Computed values

When hexagonal Gd₂O₃ is calculated with GGA-PBEsol, the mh* (harmonic average over directions) is 1.006 m₀ and the largest on-site spin moment is 6.905 μ_B.
We ran PBE+D3 on cubic AlP and found that its mh* (harmonic average over directions) is 0.341 m₀.
When In₃AlP₄ (No. 8) is calculated with revPBE, the mh* (harmonic average over directions) is 0.192 m₀.
When PbHfO₃ (No. 99) is calculated with WC, the mh* (harmonic average over directions) is 0.554 m₀.
When Cd₂MgZnTe₄ (No. 17) (2/2 SL) is calculated with GGA-PBE, the mh* (harmonic average over directions) is 0.227 m₀.
We ran GGA-PBEsol on Al₂B₂N₂AsP (No. 156) (2/2 SL) (remark: doubtful: the gap is so narrow that the bands may be inverted) and found that its mh* (harmonic average over directions) is 0.323 m₀.
When CsLuSe₂ (No. 166) is calculated with GGA-PBEsol, the mh* (harmonic average over directions) is 0.374 m₀.
We ran GGA-PBE on ZnSiS3 (Cc) (remark: doubtful) and found that its mh* (harmonic average over directions) is 1.408 m₀.
We ran GGA-PBE on Cs₂CdPbBr₃Cl₃ (No. 166) (2/2 SL) and found that its mh* (harmonic average over directions) is 0.597 m₀.
When SrCaH4 (P4/mmm) (1 + 1 superlattice) is calculated with PBE+D3(BJ) (remark: doubtful: the gap is so narrow that the bands may be inverted), the mh* (harmonic average over directions) is 0.295 m₀.
We ran GGA-PBEsol on LaScAl₂O₆ (No. 123) (1/1 SL) and found that its mh* (harmonic average over directions) is 0.816 m₀, its Hill shear modulus is 127.6 GPa, its Young's modulus E in the Hill approximation is 318.8 GPa, its VRH Poisson's ratio is 0.249, its longitudinal acoustic velocity (polycrystalline average) is 8.331 km/s and its transverse acoustic velocity vT in polycrystalline form is 4.816 km/s.
We ran r²SCAN on Cd₄TeSSe₂ (No. 156) (1/1 SL) and found that its mh* (harmonic average over directions) is 0.269 m₀.
When Al₃Ga₃P₄As₂ (No. 8) (1/1 SL) is calculated with MS2, the mh* (harmonic average over directions) is 0.264 m₀.
We ran GGA-PBEsol on KNaLi2Te2 (Pmma) (1 + 1 superlattice) and found that its mh* (harmonic average over directions) is 0.527 m₀.
We ran RPBE on PbMgSe₂ (No. 186) and found that its mh* (harmonic average over directions) is 0.569 m₀.
We ran LDA on AlGaPAs (No. 25) (1/1 SL) and found that its mh* (harmonic average over directions) is 0.212 m₀.
When InBr (No. 63) is calculated with GGA-PBEsol, the mh* (harmonic average over directions) is 0.236 m₀ and the largest normal-mode wavenumber at the simulation cell's Brillouin-zone center is 100.0 cm-1.
We ran LAK on WO3 (Pm-3m) (remark: doubtful) and found that its mh* (harmonic average over directions) is 1.669 m₀.
When ScInGaAlO6 (R3) (2 + 2 superlattice) is calculated with vdW-DF-cx (remark: doubtful), the mh* (harmonic average over directions) is 5.138 m₀.
When La₂Br₃Cl₃ (No. 174) (1/1 SL) is calculated with r²SCAN (remark: doubtful), the mh* (harmonic average over directions) is 1.104 m₀.
We ran GGA-PBEsol on AlGa₂P₃ (No. 156) and found that its mh* (harmonic average over directions) is 0.243 m₀.
We ran GLLB-SC on PdAs₂ (No. 15) and found that its mh* (harmonic average over directions) is 0.122 m₀.
We ran r²SCAN on CaC2-type BaO₂ and found that its mh* (harmonic average over directions) is 2.892 m₀.
We ran GGA-PBE on Sc₂AlGaN₄ (No. 10) (2/2 SL) and found that its mh* (harmonic average over directions) is 0.419 m₀.